Within r2SCAN+rVV10 with HSE06 band edges, P4/nmm LaSF(001) with a F-43m CdS(110) overlayer is found to have a valence-band edge of CdS above that of LaSF of 0.59 eV and a conduction-band edge of CdS above that of LaSF of 0.35 eV.
Within r2SCAN+rVV10 with HSE06 band edges, Pnma SrCaSn(001) with a R-3m RbPrSe<sub>2</sub>(0001) overlayer (remark: 4f levels left out) is found to have a valence-band edge of RbPrSe<sub>2</sub> above that of SrCaSn of -2.52 eV and a conduction-band edge of RbPrSe<sub>2</sub> above that of SrCaSn of -0.62 eV.
P-4m2 AlGaAs<sub>2</sub>(112) [zincblende (110)] with a F-43m SiGe(110) overlayer, fit 2 was studied in r2SCAN+rVV10 (remark: not checked against measurements), where its valence-band edge of SiGe above that of AlGaAs<sub>2</sub> equals 0.55 eV and its conduction-band edge of SiGe above that of AlGaAs<sub>2</sub> equals -0.14 eV.
P2<sub>1</sub> AsS<sub>2</sub>(100) with a C2/m As<sub>2</sub>Te<sub>3</sub>(100) overlayer was studied in r2SCAN+rVV10 with HSE06 band edges, where its valence-band edge of As<sub>2</sub>Te<sub>3</sub> above that of AsS<sub>2</sub> equals 0.95 eV and its conduction-band edge of As<sub>2</sub>Te<sub>3</sub> above that of AsS<sub>2</sub> equals -0.44 eV.